MoBr2F2 (#65) by rev-vdW-DF2 → largest atomic moment 0.58 μB, magnetisation 0.13 T, size of the spin polarisation at Fermi level 81 %, lead of parallel spins over the best other order 8 meV per magnetic atom
BaMnSi (#129) by r²SCAN+rVV10 → largest atomic moment 3.92 μB, magnetisation 0.00 T, size of the spin polarisation at Fermi level 0.0 %, lead of parallel spins over the best other order -232 meV per magnetic atom